Computed values

WO₃ in non-crystalline form, reaction W-O + NH3 → W-NH2 + H-O of one molecule with one W-O bond, at one 1.69 Å bond picked as typical, with the attacked W bonded to 6 O, and the leaving O to 1 W, in the product; r²SCAN+rVV10 (remark: a learned potential made the glass; its cells are open ones, with large voids; the attacked bond doesn't fully break); distance between the attacked W and the leaving O 1.87 Å; W–N distance (attacked atom to the molecule's N) 1.94 Å; separation between the incoming molecule's N and the transferred H 2.36 Å; O(leaving)–H(transferred) distance 0.98 Å